Crystal & Symmetry & Method & Electron effective mass [electron masses] \\
\hline
PbSnSSe & Pmm2 & DFT-LDA & 0.17 \\